MnF3 (C2/c): theory against experiment

### Curie-Weiss temperature
| source | value | notes |
|---|---|---|
| r2SCAN+U | 216 K | calculated |
| r2SCAN+U fit to orders | 213 K | calculated |
| experiment | 8 K | - |

### Formation energy
| source | value | notes |
|---|---|---|
| r2SCAN+U+rVV10 | -2.769 eV/atom | calculated |
| r2SCAN+U | -2.774 eV/atom | calculated |
| PBE+U | -2.787 eV/atom | calculated |
| hybrid DFT (HSE06) | -2.726 eV/atom | calculated |
| r2SCAN+rVV10 | -2.865 eV/atom | calculated |
| HSE06+D3 | -2.747 eV/atom | calculated |
| experiment | -256 kcal/mol, or -2.78 eV/atom | formation enthalpy, 298 K, mass spectrometry and calorimetry |
| experiment | -261 kcal/mol, or -2.83 eV/atom | formation enthalpy, 298.15 K |